Calculated properties

rVV10 gives Mo2Se8VW (P3m1, No. 156) a lattice parameter a of 3.360 Å, a lattice constant c of 26.11 Å, a ρ of 6.886 g/cm^3 and an average distance from each atom to its closest neighbor of 2.559 Å.